Task: estimate the GGA-PBEsol result for (Be, Si)-codoped w-AlN with Be on 16.7% and Si on 16.7% of cation sites (stress-free, one quasi-random Al32Be8Si8N48 cell) (remark: the same calculation in r2SCAN+rVV10 missed its lab check).
Answer: electromechanical coupling kt² 5.5 %

Q: What does r2SCAN+rVV10 give for (Li, Sc)-codoped w-ZnO with Li on 8.33% and Sc on 8.33% of cation sites (stress-free, one quasi-random Zn40Li4Sc4O48 cell) (remark: not checked against measurements)?
A: The electromechanical coupling kt² is 11.4 %.